{"formula": "Ti3Mo2Si3C8", "sg": "P3m1", "case": "Al substituting for Si (site 1 of 3), 16.7% Al", "xc": "HSE", "density of states within about 0.4 eV of the Fermi energy [states/eV per atom]": 0.250}
{"formula": "La₂Pt₃NiIn₂", "sg": "P3m1, No. 156", "xc": "HSE", "density of states within about 0.2 eV of the Fermi energy [states/eV per atom]": 0.411}
{"formula": "AuAg", "sg": "P-3m1, No. 164", "xc": "SOGGA", "remark": "doubtful", "density of states within about 0.4 eV of the Fermi energy [states/eV per atom]": 0.347}
{"formula": "InGaCrAlO₆", "sg": "R3, No. 146", "xc": "LDA", "conduction-band effective mass [m_e]": 0.41}
{"formula": "ZrNb5N6", "sg": "P-6m2", "case": "neutral Nb vacancy (site 3 of 3), 48-atom cell", "xc": "HSEsol", "density of states within about 0.4 eV of the Fermi energy [states/eV per atom]": 0.206}
{"formula": "Hf₅S₈Se₂", "case": "neutral selenium-on-sulfur antisite defect (Se_S) (site 2 of 4) in a sheet, 30 atoms per supercell", "xc": "r²SCAN", "theoretical largest spacing between adjacent energy levels near the Fermi level [eV]": 1.348, "theoretical occupied-unoccupied gap [eV]": 1.348}
{"formula": "InSnI₃(1 1 0) surface", "sg": "C2/m, No. 12", "case": "8.6 Å thick film", "xc": "r2SCAN-L", "electron affinity (EA) [eV]": 3.34}
{"formula": "TaRuRhNi", "sg": "Pmmm, No. 47", "xc": "optB88-vdW", "density of states within about 0.4 eV of the Fermi energy [states/eV per atom]": 0.840}
{"formula": "chalcopyrite magnesium silicon phosphide", "case": "molybdenum incorporated on the silicon sublattice (Mo_Si), substitution level 1/16", "xc": "r2SCAN+rVV10", "M_tot per cell [μ_B]": 2, "largest local spin magnetic moment μ_spin [μ_B]": 1.081}
{"formula": "Pb2CdSTe2", "sg": "P-3m1", "case": "(11-20) surface, 10.8 Å film", "xc": "r2SCAN+SOC", "IP [eV]": 4.90}
{"formula": "HfZrMoIr(1 1 0) surface", "sg": "F-43m, No. 216", "case": "4.6 Å thick film", "xc": "HSE", "density of states within about 0.2 eV of the Fermi energy [states/eV per atom]": 0.785}
{"formula": "NpCuPO", "sg": "P4/nmm, No. 129", "case": "neutral missing oxygen atom (v_O), 32-atom cell, μ_i = μ_i(pure element)", "xc": "LDA", "formation energy [eV]": 5.54}
{"formula": "PbCd5Se6", "sg": "R3", "case": "S substituting for Se (site 2 of 4), 1 in 24", "xc": "r²SCAN", "substitution energy E_sub [eV]": 0.03}
{"formula": "TlSe-type InGaTe₂", "case": "selenium incorporated on the gallium sublattice (Se_Ga), substitution level 1/8", "xc": "LAK", "remark": "doubtful: it includes the strain energy of another functional's geometry", "substitution energy E_sub [eV]": 2.82}
{"formula": "NbRu₅NiAl₅", "sg": "I-4m2, No. 119", "case": "neutral missing aluminum atom (v_Al) (site 2 of 3), 24-atom cell, μ_i = μ_i(pure element)", "xc": "GGA-PBEsol", "formation energy [eV]": 4.06}
{"formula": "lanthanum lutetium oxide", "sg": "P-6m2, No. 187", "xc": "GGA-PBEsol", "G_VRH [GPa]": 39.45, "E_Hill [GPa]": 105.8, "elastic stiffness coefficient c11 [GPa]": 144.5, "elastic stiffness coefficient c12 [GPa]": 94.89, "elastic stiffness coefficient c13 [GPa]": 53.60, "elastic stiffness coefficient c33 [GPa]": 335.2}
{"formula": "Ni5AuCo2", "sg": "I4/mmm", "xc": "r²SCAN", "average volume per atom [Å³ per atom]": 11.7}
{"formula": "HfZrCTe", "sg": "P6₃mc, No. 186", "case": "neutral interstitial hydrogen (Hᵢ), 32-atom cell, μ_i = μ_i(pure element)", "xc": "r2SCAN+SOC", "formation energy [eV]": 0.91}
{"formula": "Ba₂CdH₆", "sg": "I4/mmm, No. 139", "case": "neutral missing barium atom (v_Ba), 45 atoms per supercell", "xc": "r²SCAN", "average outward breathing displacement of the defect's nearest neighbours [Å]": 0.260, "greatest distance moved by any host atom [Å]": 0.261}
{"formula": "VNb₄O₁₂", "sg": "P1, No. 1", "case": "neutral missing oxygen atom (Va_O) (site 12 of 12), 34 atoms per supercell", "xc": "GGA-PBEsol", "M_tot per cell [μ_B]": 3.999, "largest local spin magnetic moment μ_spin [μ_B]": 1.201}
{"formula": "Fe6CoPd3Ni2", "sg": "P4mm", "case": "Cu substituting for Pd (site 3 of 3), 8.33% Cu", "xc": "vdW-DF2", "density of states within about 0.4 eV of the Fermi energy [states/eV per atom]": 0.952, "spin polarization P close to the Fermi level [%]": -58.72, "M_tot per cell [μ_B]": 80.38, "largest local spin magnetic moment μ_spin [μ_B]": 2.789}
{"formula": "MgV₂O₄", "sg": "I4₁/amd, No. 141", "case": "lithium incorporated on the vanadium sublattice (Li_V), substitution level 1/8", "xc": "r²SCAN", "density of states within about 0.4 eV of the Fermi energy [states/eV per atom]": 0.316, "M_tot per cell [μ_B]": 0.079, "largest local spin magnetic moment μ_spin [μ_B]": 1.600}
{"formula": "MnPd2O6", "sg": "P-31m", "case": "sheet, 1 layer", "xc": "r2SCAN+rVV10", "mean nearest-neighbour (NN) spacing [Å]": 1.934, "distance between the outermost atomic planes [Å]": 1.940, "a [Å]": 5.148}
{"formula": "PtSn4-type IrSn₄(0 1 0) surface", "case": "17.2 Å thick film", "xc": "r2SCAN+SOC", "WF [eV]": 4.44}